DFT results

With PBEsol, we obtain for a neutral P-on-Ga antisite in Al3 Ga2 P5 in Imm2 (30-atom cell) a theoretical widest gap near the Fermi level of 0.843 eV and a theoretical gap between filled and empty levels of 0.024 eV.

With r²SCAN, we obtain for Al4 Cu1 Ru1 in P4/mmm a lattice constant a of 4.273 Å and a lattice constant c of 5.404 Å.

Calculations on a (11-20)-oriented surface of Al2 As1 P1 in R3m (6.0 Å film) with PBE+D3 (remark: doubtful: it includes the strain energy of another functional's geometry) yield a surface energy of 1.01 J/m2.

With HSE06+D3(BJ), we obtain for a (001)-oriented surface of rutile MgF2 in P4_2/mnm (13.7 Å film) an electron affinity of 1.48 eV.